Computed values

* reaction Pt(CH3)3Cp(g) + 8 HCOOH(g) → Pt(s) + 16 CO(g) + 15 H2(g): ωB97M-V with measured sublimation enthalpies (remark: this method missed its lab check) reaction enthalpy ΔH at T = 298 K 11.18 eV
* reaction TiCpCl3(g) + 7/2 SiH2I2(g) → TiSi2(s) + 3/2 SiCl2(g) + 5/2 C2H2(g) + 7/2 H2(g) + 7 I(g): CCSD(T) with measured sublimation enthalpies and rev-vdW-DF2's formation energy of the solid reaction enthalpy ΔH at T = 298 K 19.16 eV
* reaction NiCp2(g) + 10 O2(g) → Ni(s) + 10 CO2(g) + 5 H2(g): ωB97M(2) with measured sublimation enthalpies (remark: the same calculation in ωB97M-V missed its lab check) reaction enthalpy ΔH at T = 298 K -42.70 eV
* reaction Co(tmeda)Cl2(g) + 1/2 (CH3)3CNH2(g) → Co(s) + 5/6 tmeda(g) + 1/2 CH3C(CH2)NH2(g) + 7/12 C2H4(g) + 1/3 HCN(g) + 2 HCl(g), tmeda: tetramethylethylenediamine: ωB97M-V with measured sublimation enthalpies (remark: this method missed its lab check) reaction enthalpy ΔH at T = 298 K 2.90 eV
* the reaction Ni(iPr-amd)2(g) + 3 Al(N(CH3)2)3(g) → NiAl3(s) + HiPr-amd(g) + CH3CHCH2(g) + 9 CH3NCH2(g) + CH3CCH(g) + CH3CN(g) + 9/2 H2(g) + NH3(g), HiPr-amd: N,N'-diisopropylacetamidine, iPr-amd: N,N'-diisopropylacetamidinate: ωB97M(2) with measured sublimation enthalpies and rev-vdW-DF2's formation energy of the solid (remark: the same calculation in ωB97M-V missed its lab check) reaction enthalpy ΔH at T = 298 K 13.44 eV
* reaction Sc(Me-amd)Cp2(g) + 4 [Al(CH3)2Cl]2(g) → Al3Sc(s) + AlCp(g) + 4 Al(CH3)Cl2(g) + 19/2 C2H4(g) + 2 HCN(g) + 5 H2(g), Me-amd: N,N'-dimethylacetamidinate: ωB97M(2) with measured sublimation enthalpies and rev-vdW-DF2's formation energy of the solid (remark: the same calculation in ωB97M-V missed its lab check) reaction enthalpy ΔH at T = 298 K 18.48 eV
* reaction MoO2Cl2(g) + 4 CH3OH(g) → Mo(s) + 4 CO(g) + 5 H2(g) + 2 HCl(g) + 2 H2O(g): ωB97M-V with measured sublimation enthalpies (remark: this method missed its lab check) reaction enthalpy ΔH at T = 298 K 2.92 eV
* process that consumes W(CO)6(g) and 3 O2(g) and evolves 6 CO2(g) per atom of solid tungsten deposited: ωB97M-V with measured sublimation enthalpies (remark: this method missed its lab check) reaction enthalpy ΔH at T = 298 K -15.07 eV
* overall reaction 5 Ti[N(CH3)2]4(g) + 4 SiCl4(g) → Ti5Si4(s) + 20 CH3NCH2(g) + 2 H2(g) + 16 HCl(g): ωB97M(2) with measured sublimation enthalpies and rev-vdW-DF2's formation energy of the solid (remark: the same calculation in ωB97M-V missed its lab check) reaction enthalpy ΔH at T = 298 K 33.49 eV
* reaction 3 MoI4(g) + 2 SiH3N(CH3)2(g) → Mo3Si(s) + SiI4(g) + 2 CH3NCH2(g) + 8 HI(g): ωB97M-V with measured sublimation enthalpies and rev-vdW-DF2's formation energy of the solid (remark: this method missed its lab check) reaction enthalpy ΔH at T = 298 K -2.14 eV
* reaction Cu(P(CH3)3)Cp(g) + 1/2 H2(g) → Cu(s) + CpH(g) + P(CH3)3(g): ωB97M(2) with measured sublimation enthalpies (remark: the same calculation in ωB97M-V missed its lab check) reaction enthalpy ΔH at T = 298 K 0.28 eV
* reaction Ir(C2H4)2(acac)(g) + N2H4(g) → Ir(s) + 5/2 C2H4(g) + 2 HCN(g) + 2 CO(g) + 7/2 H2(g), acac: acetylacetonate: ωB97M(2) with measured sublimation enthalpies (remark: the same calculation in ωB97M-V missed its lab check) reaction enthalpy ΔH at T = 298 K 4.07 eV
* reaction 1/2 [ScCl3]2(g) + 5/6 Si3H8(g) → ScSi(s) + 3/2 SiCl2(g) + 10/3 H2(g): CCSD(T) with measured sublimation enthalpies and rev-vdW-DF2's formation energy of the solid reaction enthalpy ΔH at T = 298 K 3.14 eV
* reaction MoH2Cp2(g) + 2 SiH4(g) → MoSi2(s) + 10/3 CH3CCH(g) + 10/3 H2(g): ωB97M(2) with measured sublimation enthalpies and rev-vdW-DF2's formation energy of the solid (remark: the same calculation in ωB97M-V missed its lab check) reaction enthalpy ΔH at T = 298 K 2.14 eV
* reaction 5 MoH2Cp2(g) + Si3H8(g) → Mo5Si3(s) + 10 CpH(g) + 4 H2(g): CCSD(T) with measured sublimation enthalpies and rev-vdW-DF2's formation energy of the solid reaction enthalpy ΔH at T = 298 K -4.44 eV
* reaction Ti(CH3)2Cp2(g) + SiCl4(g) → TiSi(s) + 6 C2H2(g) + 4 HCl(g): ωB97M(2) with measured sublimation enthalpies and rev-vdW-DF2's formation energy of the solid (remark: the same calculation in ωB97M-V missed its lab check) reaction enthalpy ΔH at T = 298 K 15.43 eV
* reaction Co(CO)3(NO)(g) + 2 SiH3N(CH3)2(g) → CoSi2(s) + HN(CH3)2(g) + HCN(g) + 4 CO(g) + 7/2 H2(g) + NH3(g): ωB97M-V with measured sublimation enthalpies and rev-vdW-DF2's formation energy of the solid (remark: this method missed its lab check) reaction enthalpy ΔH at T = 298 K -1.40 eV
* the reaction Ru(Me-amd)2(CO)2(g) + 10/3 O3(g) → Ru(s) + 6 CO2(g) + 4 HCN(g) + 7 H2(g), Me-amd: N,N'-dimethylacetamidinate: CCSD(T) with measured sublimation enthalpies reaction enthalpy ΔH at T = 298 K -21.27 eV
* the reaction Rh(acac)(cod)(g) + 19 H2O(g) → Rh(s) + 8 CO2(g) + 5 CO(g) + 57/2 H2(g), acac: acetylacetonate, cod: 1,5-cyclooctadiene: ωB97M(2) with measured sublimation enthalpies (remark: the same calculation in ωB97M-V missed its lab check) reaction enthalpy ΔH at T = 298 K 12.26 eV
* reaction Ni(acac)2(g) + SiH3Cl(g) → NiSi(s) + 2 Hacac(g) + HCl(g), Hacac: acetylacetone (enol), acac: acetylacetonate: ωB97M(2) with measured sublimation enthalpies and rev-vdW-DF2's formation energy of the solid (remark: the same calculation in ωB97M-V missed its lab check) reaction enthalpy ΔH at T = 298 K -0.37 eV
* reaction Ni(dmap)2(g) + Al(CH3CH(CH2)CH3)3(g) → NiAl(s) + 2 CH3N(CH3)CH2C(CH3)O(g) + 3 CH3C(CH2)CH3(g) + 5/2 H2(g), dmap: 1-dimethylamino-2-propoxide: ωB97M-V with measured sublimation enthalpies and rev-vdW-DF2's formation energy of the solid (remark: this method missed its lab check) reaction enthalpy ΔH at T = 298 K 1.44 eV
* reaction 5 TiI4(g) + 23 SiCl4(g) + 16 H2(g) → Ti5Si3(s) + 20 SiCl3I(g) + 32 HCl(g): ωB97M(2) with measured sublimation enthalpies and rev-vdW-DF2's formation energy of the solid (remark: the same calculation in ωB97M-V missed its lab check) reaction enthalpy ΔH at T = 298 K 26.93 eV
* reaction TiCpCl3(g) + 17 AlH(CH3)2(g) → TiAl(s) + 13 Al(CH3)3(g) + 3 AlCl(g) + 7/2 H2(g): ωB97M(2) with measured sublimation enthalpies and rev-vdW-DF2's formation energy of the solid (remark: the same calculation in ωB97M-V missed its lab check) reaction enthalpy ΔH at T = 298 K -4.86 eV